At the HSE06 level, Li at the Nb position in fergusonite yttrium orthoniobate (1 of 8 replaced) (remark: doubtful) shows a computed widest gap near the Fermi level of 2.651 eV. Measurements on undoped YNbO4 (C2/c) find an optical gap of 4.4 eV (luminescence excitation spectrum).